We ran PBE+D3(BJ) on Ti4S5Se3 [P3m1] (P3m1 order with 15% unlike pairs) and found that its calculated VBM–CBM gap is 0.00 eV.